{"compound": "Si(111):H (one H per top Si atom) after exchange of 7.8 H per nm² for F", "system": "one impact of a neutral 50 eV Ar atom, incident along the normal, on a line that passes 1.72 Å from F 1.6 Å above the top and 1.72 Å from Si at the top, slab at 0 K", "method": "r2SCAN molecular dynamics", "remark": "the slab is thin for this impact; one trajectory, not a mean", "final E_k(remaining atoms) at t = 539 fs [eV]": 6.49, "increase in potential energy at the end of the 539 fs run [eV]": 22.65, "energy dissipated by the damping representing the surrounding solid by the end of the 539 fs run [eV]": 20.47}
{"compound": "monoclinic HfO2(010) with molybdenum(110) top and bottom electrodes", "system": "O vacancy (4.0 Å into the monoclinic HfO2(010) from the electrode's outer plane; nearest its centre are Hf at 2.1 Å, Hf at 2.2 Å and Hf at 2.3 Å) in a stack", "method": "PBEsol on r2SCAN geometries", "remark": "atoms' shifts narrowly missed their lab check; one small model of the interface", "defect-induced chemical shift of the oxygen 1s binding energy (initial state, one atom, higher-valued of 2 environments at 2.6 Å from the defect centre) [eV]": 0.14, "defect-induced initial-state O 1s core-level shift for one atom 2.8 Å from the defect center [eV]": 0.06, "defect-induced initial-state O 1s core-level shift for one atom 3.0 Å from the defect center [eV]": -0.02, "defect-induced initial-state O 1s core-level shift for one atom 3.3 Å from the defect center [eV]": 0.01, "average initial-state O 1s BE shift due to the defect for 2 atoms 3.5 Å from its center [eV]": -0.01, "defect-induced initial-state O 1s core-level shift for one atom 3.6 Å from the defect center [eV]": 0.00}
{"compound": "short-circuited Pt(111)/Hf0.5Zr0.5O2(111)/Pt(111) capacitor with the film in the ferroelectric Pca2_1 phase", "system": "6 cation planes thick, ordered alloy, fcc Pt strained to fit the film, abrupt single-domain model, polarization counted from cubic fluorite, with 1/2 O removed and 1/2 N added for each outermost cation at its top interface, at the top electrode", "method": "r2SCAN+rVV10", "remark": "this method missed its lab check; an electrode reconstructed; includes any change in the interface's bonding", "switching-induced shift of the electron injection barrier (P away from minus toward the electrode) [eV]": -0.12, "effective screening length λ_eff [Å]": -0.017}
{"compound": "gaseous RuH(dmbd)Br(CO)2", "system": "dmbd: 2,3-dimethylbutadiene", "method": "ωB97X-D3(BJ)", "μ [D]": 6.70}
{"compound": "clean C54-TiSi2(001)", "system": "C atom (bonded to H and 2 C, and to Ti of the surface; one of 4 alike) of intact adsorbed HfCp(NMe2)3, coverage 0.64 per nm²", "method": "r2SCAN ΔSCF on r2SCAN+rVV10 geometries", "remark": "not checked against measurements; the thin slab distorts; the surface is metastable, as it has a lower form; partly dissociated, with a bond stretched by over 18%; at best metastable, as a reacted form is lower", "core-level C 1s binding-energy shift (relative to C bonded to H, 2 C and Hf in gaseous HfCp(NMe2)3, after adding the adsorbate-free surface's work function) [eV]": -1.63, "initial-state part of the C 1s shift (relative to C bonded to H, 2 C and Hf in gaseous HfCp(NMe2)3, after adding the adsorbate-free surface's work function) [eV]": 0.67, "final-state (screening) part of the C 1s shift (relative to C bonded to H, 2 C and Hf in gaseous HfCp(NMe2)3, after adding the adsorbate-free surface's work function) [eV]": -2.30}
{"compound": "La atom dissolved interstitially in amorphous Ni55W45", "system": "relaxed from the largest voids, mean over sites", "method": "r2SCAN", "remark": "a learned potential made the glass", "Bader charge of La at the transition state of the easiest hop [e]": 0.95, "Bader volume of La at the saddle point of the lowest-barrier hop [Å3]": 17.9, "La magmom at the transition state of the easiest hop [μ_B]": 0, "d_NN(La) at the saddle point of the lowest-barrier hop [Å]": 2.50}
{"compound": "BN", "space_group": "F-43m, No. 216", "system": "N self-interstitial (N_i), net spin 2 μB at charge +1 and 1 μB at charge 0", "method": "HISS", "mass-weighted structural difference ΔQ = (Σ m_i ΔR_i²)^½ between charge states +1 and 0 [amu^½ Å]": 0.67, "peak atomic displacement for the +1/0 charge-state pair [Å]": 0.07}
{"compound": "Si-terminated Mo3Si(110) with 14.8 Si per nm² preadsorbed plus adsorbed atomic O", "system": "1.35 nm² cell", "method": "r2SCAN+rVV10//rev-vdW-DF2", "remark": "the same calculation in rev-vdW-DF2 missed its lab check on clean surfaces; the surface itself rearranges; the layer has a lower arrangement that the search missed", "reaction energy of formation from gaseous H2O and gaseous H2 [eV]": -1.75, "adsorption energy difference from the bare surface (positive if weaker) [eV]": -1.15}
{"compound": "amorphous In-Ga oxide (In:Ga = 1:5)", "system": "Ga atom (bonded to 4 O; 2.11 Å from the defect) at an O vacancy with two H 4.0 and 5.8 Å away (charge +2; as one H on metal and a hydroxyl; the missing O was bonded to 3 Ga; the metals nearest to the vacant site are Ga at 2.1 Å, Ga at 2.2 Å, Ga at 2.6 Å, Ga at 2.8 Å and Ga at 3.0 Å)", "method": "r2SCAN", "remark": "not checked against measurements; a learned potential made the glass; includes a lasting rearrangement of the glass; without the cell's charged background, about 0.2 eV higher per unit of positive charge; with the core hole its sign may differ", "Ga 1s XPS binding energy shift (initial-state approximation) referenced to the mean of all Ga sites in the defect-free film [eV]": 0.95, "initial-state contribution to the Ga 1s binding energy shift, referenced to the same atom with no defect present [eV]": 0.40}
{"compound": "cubic diamond (C)", "system": "O–Sn defect pair (O_C–Sn_C), charge +1, spin 1/2, about Cs symmetry, nucleus: Sn with 1 O at 1.88 Å and 5 C at 1.88 to 2.58 Å, part of the defect, 2.61 Å from the atom with the most spin", "method": "DD-PBE0 on HSE06 geometries", "remark": "the isotropic part lacks core polarization", "isotropic ¹¹⁹Sn hyperfine coupling constant A_iso [MHz]": 113, "A_dip(¹¹⁹Sn) (A∥ = A_iso + 2A_dip) [MHz]": -15.1}
{"compound": "N2H4 adsorbed on germanium (100)-(2×1) with one OH and one H on every dimer, the OH groups lined up on the same side of the row", "system": "coverage 0.78 per nm², intact", "method": "r2SCAN+rVV10", "net atoms-in-molecules (Bader) charge on the adsorbate [e]": 0.05, "E_vac(after adsorption) − E_vac(before adsorption) [eV]": -0.32}
{"compound": "gaseous TeF6", "system": "name: tellurium hexafluoride", "method": "CCSD(T)//ωB97X-D3(BJ)", "remark": "not checked against measurements; a large triples correction", "VIE [eV]": 16.12}